Calculated properties

- 1T-HfS2, B dopant on a Hf site (BHf): DD-RSH-CAM minimum B–S interatomic distance in charge state +1 1.83 Å, B off-site displacement, q = +1 1.34 Å, minimum B–S interatomic distance in charge state -1 1.84 Å, B off-site displacement, q = -1 1.23 Å